First-principles data

anatase (titanium dioxide), N$_{O}$, defect charge -1, point group C2v | PBEsol at r2SCAN's lattice | average distance between the defect N atom and 3 neighboring Ti atoms 1.890 Å